DFT results

optPBE-vdW run on MgAg4Zn2Ga intermetallic (P4/mmm) finished: volume = 17.2 Å3/atom
LAK run on Pd2PtSn intermetallic (P4/mmm), under biaxial strain of -1.5% in the (001) plane finished: volume = 17.0 Å3/atom